Simulation summary

r2SCANh run on Be11PtSe12 in Pmna finished: average volume per atom = 17.9 Å³/atom
r²SCAN run on CuTiSe2 in P21/m finished: average volume per atom = 19.2 Å³/atom